Computed values

Task: estimate the GGA-PBEsol result for RuRh₃ [I4/mmm].
Answer: formation energy 0.02 eV atom⁻¹

Q: What does PET-OMat-S (machine-learned potential) give for K₂SnMg₂Te₄ [C2/m]?
A: The atomic volume is 35.8 Å^3/atom.

Task: estimate the HSE result for YRu₂GeSi [I4mm] (biaxially strained by +2% in the (001) plane) (remark: without LO-TO splitting).
Answer: maximum zone-center phonon frequency (no LO-TO splitting) 381 cm-1

Task: estimate the HSE result for AlInGa4P4Sb2 [P1].
Answer: crystallographic density Dx 4.578 g cm⁻³, nearest-neighbor distance averaged over all atoms 2.427 Å, unit-cell edge length a 7.037 Å, cell length b 7.048 Å, unit-cell parameter c 7.054 Å and average distance from In to its 4 nearest neighbors 2.606 Å